Calculated properties

Crystal & Space group & Case & measured & Functional & Result \\
\hline
Pd32N & P-43m & no spin & - & r²SCAN & density 11.61 g/cm³; cohesive energy 4.07 eV/atom; states at Fermi level 1.863 per eV per atom \\
RbBO2 & R-3c & - & - & r²SCAN & density 3.30 g/cm³; energy above competing phases -51 meV/atom; cohesive energy 5.60 eV/atom \\
ZrYN2 & R-3m & - & - & r²SCAN & density 6.58 g/cm³; energy above competing phases -8 meV/atom; states at Fermi level 0.23 per eV per atom \\
Nb5TaC6 & C2/m & - & - & r²SCAN & density 8.84 g/cm³; energy above competing phases 10 meV/atom; cohesive energy 7.80 eV/atom; states at Fermi level 0.33 per eV per atom \\
ZrLaN2 & R-3m & - & - & r2SCAN+rVV10 & density 7.38 g/cm³; energy above competing phases -26 meV/atom; cohesive energy 6.79 eV/atom; states at Fermi level 0.27 per eV per atom \\
ZnPdEr & P-62m & - & - & r²SCAN & density 9.94 g/cm³; energy above competing phases 14 meV/atom; states at Fermi level 0.69 per eV per atom \\
ordered Mg0.5Zn0.5S & P-4m2 & - & - & r²SCAN & density 3.03 g/cm³; energy above competing phases 29 meV/atom; cohesive energy 3.56 eV/atom \\
KGeP & P63mc & - & - & r2SCAN+rVV10 & density 3.19 g/cm³; energy above competing phases 22 meV/atom; cohesive energy 3.23 eV/atom \\
InTb3C & Pm-3m & - & - & r²SCAN & density 8.33 g/cm³; energy above competing phases -128 meV/atom; states at Fermi level 0.09 per eV per atom \\
Ti2Pr2O7 & P21 & - & - & HSE06 & density 5.91 g/cm³; energy above competing phases -20 meV/atom \\
Mn6Ga2C & Fm-3m & - & - & r²SCAN & density 6.80 g/cm³; energy above competing phases 6 meV/atom; cohesive energy 3.79 eV/atom; states at Fermi level 0.29 per eV per atom \\
cubic GaSb & - & - & density = 5.6 g/cm³ (zincblende, 300 K), cohesive energy = 3 eV per atom (zincblende) & r²SCAN & density 5.52 g/cm³; energy above competing phases -235 meV/atom; cohesive energy 2.93 eV/atom \\
TaBi7Lu8O32 & C2 & - & - & HSE06 & density 9.87 g/cm³; energy above competing phases 23 meV/atom \\
Si2Se & Cmcm & - & - & r²SCAN & density 3.17 g/cm³; energy above competing phases 56 meV/atom; cohesive energy 4.16 eV/atom \\
VTlO3 & Pbcm & - & density = 6.09 g/cm³ (290 K) & r2SCAN+rVV10 & density 6.25 g/cm³; energy above competing phases 5 meV/atom; cohesive energy 5.28 eV/atom \\
LiAuAl & P-6m2 & - & - & r²SCAN & density 7.78 g/cm³; energy above competing phases 126 meV/atom; cohesive energy 3.28 eV/atom; states at Fermi level 0.36 per eV per atom \\
Ga2Mg3Ba & C2/m & - & - & MS2 & density 3.82 g/cm³; states at Fermi level 0.45 per eV per atom \\
Ca2BiVO6 & Cmc21 & - & - & r2SCAN+rVV10 & density 5.02 g/cm³; energy above competing phases -41 meV/atom; cohesive energy 5.63 eV/atom \\
HgCu2SiSeS3 & Cm & - & - & r²SCAN & density 5.52 g/cm³; energy above competing phases 30 meV/atom; cohesive energy 3.49 eV/atom \\
Nb15Sr24SbO64 & R3m & - & - & r²SCAN & density 4.73 g/cm³; energy above competing phases 68 meV/atom; cohesive energy 6.20 eV/atom \\
Sn32LiTe32 & P-43m & spin-unpolarized & - & r2SCAN+rVV10 & density 6.39 g/cm³; cohesive energy 3.25 eV/atom; states at Fermi level 0.195 per eV per atom \\
SmPO4 & P21/c & - & - & r²SCAN & density 5.72 g/cm³; energy above competing phases -158 meV/atom \\
ordered InSe0.5S0.5 & P3m1 & - & - & rev-vdW-DF2 & density 4.32 g/cm³; energy above competing phases 113 meV/atom \\
Mg15Li & P-6m2 & - & - & r²SCAN & density 1.72 g/cm³; energy above competing phases 2 meV/atom; cohesive energy 1.71 eV/atom; states at Fermi level 0.36 per eV per atom \\